DFT results

## SiO₂ layer on the (111) surface of silicon, Si atom (bonded to 3 O at 1.63 to 1.64 Å and 1 Si at 2.38 Å; 1.4 Å from the defect's centre; 2.4 Å into the amorphous SiO2 from the interface) at an O vacancy (charge 0; 2.2 Å into the amorphous SiO2 from the interface) in a stack
r²SCAN ΔSCF on HSE06 geometries results
remark: atoms' shifts narrowly missed their lab check; one small model of the interface; the frozen core made Si's shifts 12% too large in test molecules
XPS binding-energy shift of Si 2p from the same atom's defect-free value: -0.77 eV